formula & space group & case & method & DOS near E_F (about ±0.4 eV) [states/eV per atom] \\
\hline
tetragonal Ca2Pt3InAl4 & P-4m2 & Y atom occupying a Ca lattice site (Y_Ca), 12.5% Y substitution & r2SCAN & 0.451 \\